DFT results

[DFT-r2SCAN] triclinic CrMn2Fe4 (space group P1): magnetic polarization J = 1.81 T, spin polarization of the density of states at the Fermi level = -25 %
[r2SCAN shifted to the HSE06 gap] monoclinic SrCa3Hf4O12 (space group Pm): n(0) = 1.96, optical permittivity ε_opt = 3.82, index of refraction at 589 nm = 1.99, long-wavelength birefringence = 0.015, optical birefringence at 589 nm = 0.016, νd = 45
[DFT-r2SCAN] hexagonal Ti3V2As3 (space group P63/mcm): PDOS(EF) of titanium 3d orbitals per eV per atom of Ti = 1.09, PDOS(EF) of vanadium 3d orbitals per eV per atom of V = 0.75, PDOS(EF) of arsenic 4s orbitals per eV per atom of As = 0.009, PDOS(EF) of arsenic 4p orbitals per eV per atom of As = 0.082
[r2SCAN+rVV10] CeHg3Se2F6 (space group C2/m): E_above_hull = 6 meV/atom, atomization energy per atom = 3.67 eV per atom, mass density = 7.76 g/cm3, formation energy with SOC = -2.225 eV per atom
[DFT-r2SCAN] monoclinic Zr2PtGa2 (space group C2/m): absorptive part of the interband relative permittivity at 3 eV = 13, absorptive part of the interband relative permittivity at 5 eV = 10
[DFT-r2SCAN] orthorhombic BaSrGa4 (space group Immm) (remark: metallic, and in good metals electrons carry most of the heat): K/G = 1.35, longitudinal elastic wave velocity (vl) = 4.16 km s⁻¹, transverse speed of sound = 2.54 km s⁻¹, average sound velocity = 2.81 km s⁻¹, θ_Debye = 277 K, glass limit of κ_lat = 0.57 W m⁻¹ K⁻¹
[DFT-r2SCAN] CaCoGe2 (space group Cmcm): PDOS(EF) of calcium 3d orbitals per eV per atom of Ca = 0.25, PDOS(EF) of cobalt 3d orbitals per eV per atom of Co = 0.96, PDOS(EF) of germanium 4s orbitals per eV per atom of Ge = 0.049, PDOS(EF) of germanium 4p orbitals per eV per atom of Ge = 0.28
[r2SCAN+rVV10] monoclinic C16H14N4O (space group P21): NN C–H separation = 1.08 angstrom, shortest C–C distance = 1.20 angstrom, NN C–N separation = 1.33 angstrom, shortest N–N distance = 1.35 angstrom, NN C–O separation = 1.36 angstrom
[DFT-r2SCAN] monoclinic Zr2PtP (space group P21/m): E_f = -1.29 eV per atom
[DFT-r2SCAN] orthorhombic CaPdGa4 (space group Cmcm): plasma energy = 5.32 eV, root mean square (RMS) electron velocity on the Fermi surface = 7.99 ×10⁵ m/s, product of electrical resistivity ρ and carrier mean free path λ = 14.7 ×10⁻¹⁶ Ω m², min. plasma freq. = 4.50 eV, maximum plasma energy ħω_p = 6.20 eV, ρλ product along the best axis = 11.2 ×10⁻¹⁶ Ω m²
[DFT-r2SCAN] hexagonal Ni2HfSi (space group P63/mmc): volume per atom = 13.5 Å³ per atom
[r2SCAN+rVV10] tetragonal CsMg4AsP2 (space group P4/mmm): valence-band hole effective mass within the ab plane = 1.9 m₀, effective hole mass along the crystallographic c axis = 0.92 m₀
[DFT-r2SCAN] orthorhombic Ca3Cu2Zn2Si4 (space group Immm): interband ε2 averaged over 800–2500 nm = 22
[DFT-r2SCAN] inverse Heusler Fe2CoGa: absorption cross section per unit volume of a small sphere in water from 400 to 700 nm = 16 μm²/μm³, absorption cross section per unit volume of a small sphere in water from 700 to 1350 nm = 6.2 μm²/μm³
[DFT-r2SCAN] monoclinic MnCo3As4 (space group P2/m): average Bader volume of Mn = 10.9 Å^3, average Bader volume of Co = 10.9 Å^3, average Bader volume of As = 18.3 Å^3
[DFT-r2SCAN] Mo3CrRh4 (space group I4/mmm): PDOS(EF) of molybdenum 4d orbitals per eV per atom of Mo = 0.59, PDOS(EF) of chromium 3d orbitals per eV per atom of Cr = 0.58, PDOS(EF) of rhodium 4d orbitals per eV per atom of Rh = 0.33